| Crystal | Symmetry | System | Functional | Largest atomic spin magnetic moment [μ_B] |
|---|---|---|---|---|
| Cr4InTe8 | F-43m | parallel spins | HSE06 | 3.264 |
| Ag2MnSiS4 | I-42m | spins parallel | r²SCAN | 4.237 |